{"formula": "freestanding TiO2 thin film with (001) surfaces and 4 cation layers derived from the orthorhombic α-PbO2-type structure (Pbcn)", "case": "Miller indices referred to a 4.5 × 5.5 × 4.9 Å cell, clean surface", "xc": "r2SCAN+rVV10", "remark": "not checked against measurements; the k-mesh can miss a band edge", "ionisation potential averaged over the two faces [eV]": 7.30, "electron affinity referenced to the mean vacuum level of the two surfaces [eV]": 4.35, "calculated VBM–CBM gap (counting any surface states) [eV]": 2.95}
{"formula": "free-standing (011) slab of polar orthorhombic (Pca21) HfO2 with 8 cation layers", "case": "polar c axis, +3% in-plane biaxial strain, unpassivated, face labels refer to the polarization before relaxation", "xc": "r2SCAN+rVV10", "remark": "not checked against measurements; the film left that phase as it relaxed, and what it became depends on the search; the k-mesh can miss a band edge", "ionisation energy of the positively polarised face [eV]": 6.29, "ionization potential of the negatively polarized surface [eV]": 6.29, "electron affinity of the positive polar surface [eV]": 1.78, "electron affinity of the negative polar surface [eV]": 1.78, "calculated VBM–CBM gap (counting any surface states) [eV]": 4.51}
{"formula": "free-standing (10-10) film of 3 cation layers cut from hexagonal (P-3m1) La2O3", "case": "Miller indices referred to a 3.9 × 3.9 × 6.1 Å cell, clean surface", "xc": "r2SCAN+rVV10", "remark": "the same calculation in HSE06 missed its lab check; the k-mesh can miss a band edge", "ionisation energy from the bulk band edge (mean of both faces) [eV]": 5.49}
{"formula": "(10-10) slab in vacuum with 6 cation layers cleaved from bulk wurtzite AlN (space group P6_3mc)", "case": "2×1 supercell, 2 H2O adsorbed on each surface per 31 Å² cell", "xc": "one-shot HSE06 on r2SCAN+rVV10 orbitals and geometries", "remark": "this method missed its lab check; sensitive to the arrangement of H; the k-mesh can miss a band edge", "ionisation energy from the bulk band edge (mean of both faces) [eV]": 7.63}
{"formula": "a free-standing (010) film of 6 cation layers cut from polar orthorhombic (Pca21) Hf0.5Zr0.5O2", "case": "polar axis c, Hf and Zr in alternate planes, with 1 × (O replaced by 2 F) on each face per 27 Å² cell", "xc": "one-shot HSE06 on r2SCAN+rVV10 orbitals and geometries", "remark": "this method missed its lab check; the k-mesh can miss a band edge", "ionisation energy from the bulk band edge (mean of both faces) [eV]": 9.66}
{"formula": "free-standing (010) slab of polar orthorhombic (Pca21) ZrO2 with 4 cation layers", "case": "P ∥ c, 2 H2O(ads) per face, 27 Å² cell", "xc": "r2SCAN+rVV10", "remark": "the same calculation in HSE06 missed its lab check; it may have no barrier to the lower form; sensitive to the arrangement of H; only metastable; the k-mesh can miss a band edge", "ionisation energy from the bulk band edge (mean of both faces) [eV]": 7.21}
{"formula": "freestanding MgO thin film with (100) surfaces and 8 cation layers derived from the Fm-3m rocksalt structure", "case": "2×2 supercell, 4 H2O adsorbed on each surface per 35 Å² cell", "xc": "one-shot HSE06 on r2SCAN+rVV10 orbitals and geometries", "remark": "not checked against measurements; sensitive to the arrangement of H; the k-mesh can miss a band edge", "ionisation potential averaged over the two faces [eV]": 5.78, "electron affinity referenced to the mean vacuum level of the two surfaces [eV]": 0.97, "calculated VBM–CBM gap (counting any surface states) [eV]": 4.81}
{"formula": "a free-standing (11-20) film of 10 cation layers cut from wurtzite (P63mc) ZnO", "case": "with 1 × (3 O replaced by 2 N) on each face per 29 Å² cell", "xc": "one-shot HSE06 on r2SCAN+rVV10 orbitals and geometries", "remark": "not checked against measurements; the k-mesh can miss a band edge", "ionisation potential averaged over the two faces [eV]": 6.06, "electron affinity referenced to the mean vacuum level of the two surfaces [eV]": 3.85, "calculated VBM–CBM gap (counting any surface states) [eV]": 2.20}